## C4H14I2CoN2O6 (P21/c)
PET-OMat-S (machine-learned potential) results
lowest optical phonon at the zone centre (negative if imaginary): 26.49 cm⁻¹

## Al2SnN (P63/mmc)
PET-MAD-S 1.6 (machine-learned potential) results
remark: doubtful: it relaxed to a cell whose proportions differ from the given one's by over 8%
lowest optical phonon at the zone centre (negative if imaginary): 27.43 cm⁻¹

## Ti2VNi3 (R-3m)
PET-OMat-S (machine-learned potential) results
lowest optical phonon at the zone centre (negative if imaginary): 96.08 cm⁻¹

## C18H10S2 (P21/c)
PET-OMAD-S+D3(BJ) (machine-learned potential) results
lowest optical phonon at the zone centre (negative if imaginary): 53.60 cm⁻¹

## InMnVF6 (P312)
MACE-MPA-0 (machine-learned potential) results
lowest optical phonon at the zone centre (negative if imaginary): 55.84 cm⁻¹

## ordered GaP0.2As0.8 (R-3m)
PET-OMAD-S (machine-learned potential) results
lowest optical phonon at the zone centre (negative if imaginary): 48.38 cm⁻¹

## ZrFeC2 (P4/nmm)
rVV10 results
lowest optical phonon at the zone centre (negative if imaginary): 113.0 cm⁻¹

## RbCaSbI6 (P312)
PET-MAD-S 1.6 (machine-learned potential) results
lowest optical phonon at the zone centre (negative if imaginary): 19.88 cm⁻¹

## SnNi5 (P-62m)
DFT-PBEsol results
lowest optical phonon at the zone centre (negative if imaginary): 129.2 cm⁻¹

## NaAg2YCl6 (R3)
DFT-PBEsol results
lowest optical phonon at the zone centre (negative if imaginary): 41.14 cm⁻¹
mean electronic relative permittivity: 3.612
long-wavelength refractive index (mean over directions): 1.901
birefringence (extraordinary less ordinary index): -0.005

## CuSiP2 (Ima2)
MACE-MPA-0 (machine-learned potential) results
lowest optical phonon at the zone centre (negative if imaginary): 56.40 cm⁻¹

## Li2SiTe3 (Imm2)
PET-OMAD-S+D3(BJ) (machine-learned potential) results
lowest optical phonon at the zone centre (negative if imaginary): 31.49 cm⁻¹

## Na4SrAs2 (R-3m)
PET-MAD-S 1.6 (machine-learned potential) results
lowest optical phonon at the zone centre (negative if imaginary): 81.80 cm⁻¹

## SnSSe (P63mc)
r2SCAN+D3(BJ) results
lowest optical phonon at the zone centre (negative if imaginary): 23.23 cm⁻¹

## Ti3Ga2 (P4/mbm)
HSE03 results
lowest optical phonon at the zone centre (negative if imaginary): 109.4 cm⁻¹

## ScMnFe2C (P4/mmm)
DFT (LDA) results
remark: doubtful
lowest optical phonon at the zone centre (negative if imaginary): 149.8 cm⁻¹